W on In's site with added H near the interface of amorphous Al2O3 on bixbyite In2O3(001), 0.9 Å into the bixbyite In2O3 from interface 1 / TASK (remark: one site in one model; one charge is only metastable; the same calculation in HSE06 missed its lab check) / ε(+1/0) relative to the valence band maximum of bixbyite In2O3 3.22 eV